r²SCAN run on cubic Y2O3 (space group Ia-3), germanium incorporated on the yttrium sublattice neighboring interstitial hydrogen, charge +2, C1 symmetry, local vibrational mode: the 3rd highest of 3 found about its light atoms, a bend or wag of H across its bond to O finished: fraction of the mode's kinetic energy localized on the defect's H atom = 0.94, squared amplitude of the normalised mass-weighted eigenvector on one O atom at a distance of 0.99 Å from the defect H = 0.04, vibration angle of the defect's H atom from a ⟨110⟩ direction = 4 deg
HSE06+D3(BJ) run on O vacancy near the interface of a-Al2O3 on ML MoS2, 3.7 Å into the amorphous Al2O3 from interface 1, total charge 0, reaction: the O vacancy + H2 → 2 H on its cations (remark: one path at one site in one model; an end point may not be fully relaxed; may include a change elsewhere in the stack; not checked against measurements) finished: final-state energy relative to the isolated neutral site and gas-phase H2 = -0.43 eV
PBEsol on rescaled r2SCAN geometries run on CoSi (space group P213), suspended (111)-oriented film, 0.76 nm in thickness,, top surface Co-terminated (cut 0.71 Å above the next Si layer), bottom surface different, 12 atomic layers, ordered Cl coverage of 3 nm⁻² on the top surface only (remark: this method missed its lab check on elements' work functions) finished: (Φ_top + Φ_bottom)/2 = 5.12 eV
r2SCAN+rVV10//rev-vdW-DF2 run on surface dissociation step SiH4* + * → SiH3* + H* on Si/Ti-terminated Ti5Si3(0001) (remark: the same calculation in rev-vdW-DF2 missed its lab check; run without spin, with rev-vdW-DF2's change with spin added; the program warned about an electronic state; it probably has a faster way to split) finished: activation energy (Ea) relative to the adsorbed reactant state = 0.48 eV, Ea,app (from the gas-phase reactant) = -2.09 eV
B3LYP-D4/C-PCM run on second transition state of NH2O⁻-induced Ge-Ge bond cleavage in the Ge cluster model GeH(GeH3)2-GeH3 in aqueous solution, 3 further explicit waters, etchant at 1 mol/L, direct path with no adduct; at this point: H transfer finished: distance between the central Ge and the leaving Ge = 4.348 Å, imaginary frequency magnitude = 1258 cm-1
ωB97M-V/SMD//B3LYP-D4 run on the aqueous cleavage of the Ge-Ge bond of Ge(OH)3-GeH3 (a cluster model of germanium) by acid hydrolysis with H3O⁺, 3 further explicit waters, etchant at 1 mol/L, associative path (remark: this method missed its lab check; probably too high, as the hydronium must stay beside the bond; ωB97M-V's barriers for Ge and SiGe are far above those from measured etch rates) finished: gas-phase electronic contribution to the activation free energy at 25 °C = 220.9 kJ/mol, continuum solvation component of the Gibbs free energy barrier at 25 °C = -85.0 kJ/mol, ΔZPE‡ at 25 °C = 9.5 kJ/mol, thermal enthalpy component of the free energy barrier at 25 °C = -9.1 kJ/mol, −TΔS contribution to ΔG‡ at 25 °C = 71.8 kJ/mol
PBEsol on r2SCAN geometries run on RuAl (space group Pm-3m), La migration by the vacancy mechanism, starting from La on Ru's site and a vacancy of Ru, whose lowest pair has La moved to Al's site (remark: the same calculation in r2SCAN missed its lab check; an upper bound) finished: diffusion activation energy at constant vacancy concentration = 1.98 eV
HSE06 on r2SCAN geometries run on amorphous In2O3, In atom (bonded to 6 O; 2.69 Å from the defect) at interstitial H (charge -1; as a hydroxyl; nearest metals In at 2.6 Å, In at 2.7 Å, In at 2.7 Å, In at 2.9 Å and In at 3.5 Å) (remark: such values missed their lab check, which had only other elements; a learned potential made the glass; it may ionize in a larger cell; metals trap two of the electrons, and in HSE06 such forms are almost never as stable as charge +1; includes a lasting rearrangement of the glass) finished: indium-115 quadrupolar coupling C_Q = 219 MHz